Simulation summary

| formula | space group | case | method | remark | result |
|---|---|---|---|---|---|
| tristrontium tungstate (Sr₃WO₆) | C2/m, monoclinic | biaxially strained by +1% in the (010) plane | MVS | - | effective mass of electrons 1.00 m_0 |
| Sb2S2Te | I4/mmm | - | r2SCAN+D4 | - | mean atomic volume 25.2 Å^3/atom |
| K₅CuAs₂ (potassium copper arsenide) | R3̄m, rhombohedral | - | r2SCAN | - | effective mass of electrons 0.24 m_0 |
| VPt₃S₃Se₅ | P3m1, trigonal | - | PBEsol+DMFT | - | max. long-lived d moment (PM state) 1.319 μB; maximum short-time (τ = 0) d-shell moment 2.135 μB; QP mass enhancement 2.151 |
| hafnium tungstate (HfW₂O₈) | P3̄m1, trigonal | - | DD-RSH-CAM | - | computed energy band gap 6.59 eV |
| TaPt₃Se₈ (tantalum platinum selenide) | C2/m, monoclinic | +0.8% uniaxial strain parallel to [001] | HSE03 | - | computed energy band gap 0.00 eV |
| ScAl3P4S12Se4 | P1 | - | SevenNet-0+D3(BJ) (machine-learned potential) | - | enthalpy of formation -0.66 eV/atom |
| Ca4Zr3O10 | I4/mmm | - | PET-OMat-S (machine-learned potential) | - | mean atomic volume 14.3 Å^3/atom |
| Lu2ZnNi2 | Immm | -3% uniaxial strain along [100] | PBEsol | - | computed energy band gap 0.00 eV |
| KInI₃ (potassium indium iodide) | R3̄, rhombohedral | - | r2SCAN | - | bulk elastic modulus 13 GPa |
| Cu₂HgSiSeTe₃ | Cm, monoclinic | - | r2SCAN | - | ρ_calc 6.376 g/cc; ⟨d_NN⟩ 2.494 Å; lattice constant a 8.560 Å; length of lattice vector b 8.587 Å; lattice constant c 7.162 Å; β (conventional cell) 126.0 ° |
| Mg₄TiSnO₈ (magnesium titanium tin oxide) | P1̄, triclinic | - | mBEEF | - | computed smallest direct gap 3.173 eV |
| Cu2MoBr6 | R-3 | - | HSE06 | - | largest on-site spin moment 1.843 μB |
| intermetallic Zr₄Ti₂WBi | Amm2, orthorhombic | - | PBEsol | - | electronic density of states near the Fermi level (within about 0.2 eV) 0.894 states/eV per atom; G_H 32.98 GPa; VRH Young's modulus 90.27 GPa; ν_H 0.369; polycrystalline longitudinal sound velocity 4.244 km s⁻¹; S-wave velocity of the polycrystalline material 1.935 km s⁻¹ |
| Cu3Ga3SiSe8 | P-4 | - | HSE06 | - | mean atomic volume 22.7 Å^3/atom |
| In₇GaSe₄S₄ | P3m1, trigonal | biaxially strained by +3% in the (0001) plane | rev-vdW-DF2 | - | mean atomic volume 28.7 Å^3/atom |
| K2TaNbO6 | Cm | - | optB88-vdW | - | effective mass of electrons 0.60 m_0 |
| intermetallic CrFeIr₂ | Pmmm, orthorhombic | +3% biaxial strain in (001), no Poisson relaxation | r2SCAN | - | electronic density of states near the Fermi level (within about 0.2 eV) 0.853 states/eV per atom; mean Fermi velocity ⟨v_F⟩ 3.612 10⁵ m/s; DOS spin polarization near E_F 1.31 %; largest on-site spin moment 3.336 μB |
| BaLaFeHfO₆ | I4̄, tetragonal | - | PBEsol | not the ground state; doubtful | orientationally averaged effective hole mass (harmonic average) 0.913 m_0 |
| C4H10N2S4 | P21/c | - | r2SCAN+D3(BJ) | - | mean atomic volume 12.2 Å^3/atom |
| Zn₄SbP₃I₄ | Cm, monoclinic | - | PBEsol0 | - | computed energy band gap 1.19 eV |
| intermetallic Sc₂FeGa₄Sn₂ | I4/mmm, tetragonal | +1.5% biaxial strain in (001), no Poisson relaxation | r2SCAN | - | E_strain 5.048 meV atom⁻¹; average in-plane stress (tensile positive) 2.745 GPa |
| GaTaO4 | Cmmm | - | PBEsol | - | orientationally averaged effective hole mass (harmonic average) 1.756 m_0; G_H 101.5 GPa; VRH Young's modulus 261.5 GPa; ν_H 0.288; polycrystalline longitudinal sound velocity 6.540 km s⁻¹ |
| spinel nickel germanate | - | P = 5 GPa | AM05 | - | net magnetization 0.57 μB/atom |